| Compound | Symmetry | Case | Theory | Remark | ⁶⁹Ga A-tensor eigenvalue of least magnitude [MHz] | Middle principal value of A(⁶⁹Ga) by magnitude [MHz] | ⁶⁹Ga principal hyperfine coupling constant (largest in magnitude) [MHz] |
|---|---|---|---|---|---|---|---|
| monoclinic gallium(III) oxide | - | H(i)-Ti(Ga) pair, charge +1, spin 1/2, on the Ga site with 6 O at a mean 2.00 Å, about C1 symmetry, nucleus: Ga with 4 O at 1.83 to 1.87 Å, 3.42 Å from the atom with the most spin | HSE06 | the isotropic part lacks core polarization | 20.1 | 20.4 | 23.1 |
| gallium arsenide | - | Zr(Ga), charge 0, spin 1/2, about D2 symmetry, nucleus: Ga with 4 As at 2.44 to 2.46 Å, 4.06 Å from the atom with the most spin, mean of 4 alike | HSE06 | the isotropic part lacks core polarization | 132 | 132 | 142 |
| IGZO | P2/m, #10 | Li(Zn)-Hf(In) pair, Ga and Zn ordered in rows, charge +1, spin 1/2, on the In site with 6 O at a mean 2.19 Å, about C1 symmetry, nucleus: Ga with 5 O at 1.86 to 2.11 Å, 1.97 Å from the atom with the most spin, the lower in isotropic coupling's size of 2 such | HSE06 | the isotropic part lacks core polarization | -63.2 | -64.9 | -67.1 |
| gallium nitride | - | Ca(Ga), charge 0, spin 1/2, about Cs symmetry, nucleus: Ga with 4 N at 1.93 to 1.95 Å, 4.67 Å from the atom with the most spin, mean of 2 alike | HSE06 | the isotropic part lacks core polarization | -0.06 | -9.01 | -9.21 |